[HSE06+D3] ZrSnSSe₃ (#11): crystal density = 5.165 g/cc, ⟨d_NN⟩ = 2.630 angstrom, a = 6.294 angstrom, cell parameter along the b axis = 3.758 angstrom, lattice constant c = 13.02 angstrom, conventional unit-cell parameter β = 90.79 °
[r²SCAN] Ca₂Mg₂CsAs₃ (#47): crystal density = 3.179 g/cc, ⟨d_NN⟩ = 2.924 angstrom, a = 4.581 angstrom, cell parameter along the b axis = 4.996 angstrom, lattice constant c = 11.10 angstrom, mean bond length between the Ca site and its 4 nearest neighbours = 2.868 angstrom
[r²SCAN] CoPt2Al5 (I4/mmm): crystal density = 8.594 g/cc, ⟨d_NN⟩ = 2.556 angstrom, a = 3.870 angstrom, lattice constant c = 15.07 angstrom, mean bond length between the Al site and its 12 nearest neighbours = 2.711 angstrom
[r²SCAN] Ni₃CdO₄ (#223): crystal density = 7.356 g/cc, ⟨d_NN⟩ = 1.970 angstrom, a = 5.419 angstrom, mean bond length between the Cd site and its 8 nearest neighbours = 2.346 angstrom
[r²SCAN] Hf₆Si₂BC (#12): crystal density = 11.40 g/cc, ⟨d_NN⟩ = 2.384 angstrom, a = 10.96 angstrom, cell parameter along the b axis = 3.477 angstrom, lattice constant c = 8.788 angstrom, conventional unit-cell parameter β = 90.17 °
[r²SCAN] B4N2PBi (Cm): crystal density = 4.813 g/cc, ⟨d_NN⟩ = 1.628 angstrom, a = 15.36 angstrom, cell parameter along the b axis = 2.705 angstrom, lattice constant c = 5.237 angstrom, conventional unit-cell parameter β = 99.22 °
[GGA-PBEsol] In₃WHf₄ (#123): crystal density = 12.64 g/cc, ⟨d_NN⟩ = 2.949 angstrom, a = 3.308 angstrom, lattice constant c = 14.92 angstrom, mean first-shell distance at the Hf site = 3.099 angstrom
[r²SCAN] NbZrW2C4 (Imma), Imma order with 62% unlike pairs: crystal density = 11.20 g/cc, ⟨d_NN⟩ = 2.219 angstrom, a = 6.314 angstrom, cell parameter along the b axis = 8.933 angstrom, lattice constant c = 6.310 angstrom
[r²SCAN] GaMoOF₂ (#123): crystal density = 5.192 g/cc, ⟨d_NN⟩ = 2.200 angstrom, a = 4.269 angstrom, lattice constant c = 3.855 angstrom, mean bond length between the Ga site and its 12 nearest neighbours = 2.924 angstrom
[r²SCAN] Hf2GaSi2 (Immm): crystal density = 9.614 g/cc, ⟨d_NN⟩ = 2.563 angstrom, a = 3.757 angstrom, cell parameter along the b axis = 5.804 angstrom, lattice constant c = 7.650 angstrom, mean bond length between the Ga site and its 4 nearest neighbours = 2.546 angstrom
[r²SCAN] RuW₃Ta₄ (#12): crystal density = 17.23 g/cc, ⟨d_NN⟩ = 2.767 angstrom, a = 9.085 angstrom, cell parameter along the b axis = 6.426 angstrom, lattice constant c = 10.16 angstrom, conventional unit-cell parameter β = 116.5 °
[r²SCAN] PtNi₃Ca₈ (#6): crystal density = 3.263 g/cc, ⟨d_NN⟩ = 2.747 angstrom, a = 5.969 angstrom, cell parameter along the b axis = 4.047 angstrom, lattice constant c = 14.57 angstrom, conventional unit-cell parameter β = 90.05 °
[GGA-PBEsol] Ni₃CoPtFe₅ (#99): crystal density = 10.35 g/cc, ⟨d_NN⟩ = 2.478 angstrom, a = 2.557 angstrom, lattice constant c = 17.41 angstrom, mean bond length between the Co site and its 12 nearest neighbours = 2.488 angstrom
[r²SCAN] SnAg₂P₂ (#164): crystal density = 6.716 g/cc, ⟨d_NN⟩ = 2.641 angstrom, a = 3.983 angstrom, lattice constant c = 7.133 angstrom, mean bond length between the Ag site and its 7 nearest neighbours = 2.710 angstrom
[HSE] CuLaCa₂Se₄ (#65): crystal density = 4.870 g/cc, ⟨d_NN⟩ = 2.900 angstrom, a = 8.107 angstrom, cell parameter along the b axis = 11.94 angstrom, lattice constant c = 4.218 angstrom, mean bond length between the Cu site and its 6 nearest neighbours = 2.884 angstrom
[r²SCAN] Ta₃ZrC₂ (#12): crystal density = 12.55 g/cc, ⟨d_NN⟩ = 2.209 angstrom, a = 10.09 angstrom, cell parameter along the b axis = 6.316 angstrom, lattice constant c = 7.413 angstrom, conventional unit-cell parameter β = 132.5 °